HSE06-D3(BJ)//r2SCAN+rVV10 gives the reaction Al* + F* + CF3COOH(g) → Al(CF3COO)* + HF(g) at a top Al atom (originally bonded to 3 F and 3 O) on fluorinated α-Al₂O₃(0001), θ(F) = 10.2 nm⁻² (rebuilt surface structure, A_cell = 1.37 nm²) (remark: not checked against measurements; the surface has many rebuilt forms, and lower ones may exist) a reaction energy ΔE for taking up the ligand of -1.06 eV. ωB97M-V//r2SCAN+rVV10 gives the reaction Ga* + Cl* + Hacnac(g) → Ga(acnac)* + HCl(g) (acnac = 4-iminopent-2-en-2-olate) at a top Ga atom (originally bonded to 3 N and 2 Cl) on GaN (0001) slab carrying 0.75 Cl per top Ga (1.05 nm² supercell) (remark: not checked against measurements; the polar slab has an unscreened field) a reaction energy ΔE for taking up the ligand of -0.28 eV. RPBE//r2SCAN+rVV10 predicts that the reaction Al* + PMe3(g) → Al(PMe3)* at a top Al atom (originally bonded to 6 F) on α-AlF3(01-12) at its sixfold site (1.92 nm² cell) (remark: not checked against measurements; a state may be metastable) has a reaction energy ΔE for taking up the ligand of -0.69 eV. r2SCAN+rVV10 gives the reaction Mg(CH3COO)* + F* + CH3COOH(g) → Mg(CH3COO)2* + HF(g) at a top Mg atom (originally bonded to 5 F) on (110)-oriented MgF₂ surface (1.58 nm² supercell) (remark: not checked against measurements; a state may be metastable) a reaction energy ΔE for taking up the ligand of 0.10 eV. HSE06-D3(BJ)//r2SCAN+rVV10 gives the reaction Hf(NMe2)2* + F* + Ga(NMe2)3(g) → Hf(NMe2)3* + GaF(NMe2)2(g) at a top Hf atom (originally bonded to 6 F; already out on the surface, 6.3 Å from its lattice site) on fluorinated (1̄11) facet of m-HfO₂ carrying 18.3 F per square nanometre (rebuilt surface structure, A_cell = 1.31 nm²) (remark: not checked against measurements; includes a rearrangement of the surface; the last uptake includes an O atom's return to its site; the surface has many rebuilt forms, and lower ones may exist; the surface is metastable, as it has a lower form) a reaction energy ΔE for taking up the ligand of 0.48 eV. ωB97M-V//r2SCAN+rVV10 gives the reaction Y* + Hdmae(g) → Y(dmae)* + H* (on O) (dmae = 2-dimethylaminoethoxide) at a top Y atom (originally bonded to 5 O) on bare bixbyite Y₂O₃(111) surface (1.94 nm² supercell) (remark: not checked against measurements; a state may be metastable) a reaction energy ΔE for taking up the ligand of -3.19 eV. RPBE//r2SCAN+rVV10 gives the reaction BaH* + F* + SiH4(g) → BaH2* + SiH3F(g) at a top Ba atom (originally bonded to 7 F) on (111)-oriented BaF₂ surface (1.48 nm² supercell) (remark: not checked against measurements) a reaction energy ΔE for taking up the ligand of 1.35 eV. rev-vdW-DF2//r2SCAN+rVV10 gives the reaction Cu(acnac)* + Cl* + Hacnac(g) → Cu(acnac)2* + HCl(g) (acnac = 4-iminopent-2-en-2-olate) at a top Cu atom (originally bonded to 4 Cl) on CuCl2(001) (1.67 nm² cell) (remark: not checked against measurements; a lower magnetic state may exist; a state is an ion pair, not a neutral adsorbed molecule; a state may be metastable; an electron also moves, which the equation doesn't show; its electronic state is in doubt) a reaction energy ΔE for taking up the ligand of -0.07 eV. HSE06-D3(BJ)//r2SCAN+rVV10 gives the reaction La(tfac)* + F* + Htfac(g) → La(tfac)2* + HF(g) (tfac = trifluoroacetylacetonate) at a top La atom (originally bonded to 9 F) on LaF3(0001) (1.33 nm² cell) (remark: not checked against measurements; a state may be metastable) a reaction energy ΔE for taking up the ligand of -0.09 eV. RPBE//r2SCAN+rVV10 gives the reaction HfI* + F* + SiI4(g) → HfI2* + SiFI3(g) at the added Hf atom (originally bonded to 6 F) on HfF₄(100) with one added HfF₄ unit (1.52 nm² supercell) (remark: not checked against measurements) a reaction energy ΔE for taking up the ligand of 0.06 eV. RPBE//r2SCAN+rVV10 predicts that the reaction Ga(hfac)2* + F* + Hhfac(g) → Ga(hfac)3* + HF(g) at a top Ga atom (originally bonded to 6 F) on sixfold-coordinated site on GaF₃(011̄2) (2.01 nm² supercell) (remark: not checked against measurements; a state may be metastable) has a reaction energy ΔE for taking up the ligand of 0.66 eV. ωB97M-V//r2SCAN+rVV10 predicts that the reaction Hf* + F* + SiCl4(g) → HfCl* + SiFCl3(g) at a top Hf atom (originally bonded to 6 F) on (1̄11)-oriented HfF₄ surface (1.78 nm² supercell) (remark: not checked against measurements) has a reaction energy ΔE for taking up the ligand of -0.31 eV. r2SCAN+rVV10 predicts that the reaction La(OCH3)2* + Cl* + CH3OH(g) → La(OCH3)3* + HCl(g) at a top La atom (originally bonded to 8 Cl) on (101̄0)-oriented LaCl₃ surface (1.96 nm² supercell) (remark: not checked against measurements; a state may be metastable) has a reaction energy ΔE for taking up the ligand of 0.68 eV. RPBE//r2SCAN+rVV10 predicts that the reaction Ni(NMe3)* + NMe3(g) → Ni(NMe3)2* at the added Ni atom (originally bonded to 4 Cl) on NiCl₂(101̄4) with one added NiCl₂ unit (1.44 nm² supercell) (remark: not checked against measurements) has a reaction energy ΔE for taking up the ligand of 0.04 eV. RPBE//r2SCAN+rVV10 predicts that the reaction Sr* + PMe3(g) → Sr(PMe3)* at a top Sr atom (originally bonded to 7 F) on (111)-oriented SrF₂ surface (1.29 nm² supercell) (remark: not checked against measurements) has a reaction energy ΔE for taking up the ligand of -0.03 eV. RPBE//r2SCAN+rVV10 gives the reaction Cd(HCOO)* + F* + HCOOH(g) → Cd(HCOO)2* + HF(g) at a top Cd atom (originally bonded to 7 F) on (111)-oriented CdF₂ surface (1.50 nm² supercell) (remark: not checked against measurements; a state may be metastable) a reaction energy ΔE for taking up the ligand of 0.22 eV.